DFT results

Q: What does DD-PBE0 on HSE06 geometries give for a complex of a vanadium dopant on a Si site and a P dopant on a Si site in 4H-SiC (4H polytype, charge 0, spin 1, on the quasi-cubic site of Si and the quasi-cubic site of Si, about C1 symmetry, nucleus: C with 3 Si at 1.84 to 1.85 Å and 1 V at 2.05 Å, 2.05 Å from the atom with the most spin)?
A: The A_iso(¹³C) is -13.2 MHz, the anisotropic ¹³C HFC A_aniso (A∥ = A_iso + 2A_aniso) is 0.58 MHz and the atomic spin population (Voronoi partitioning) is 0.003 electrons.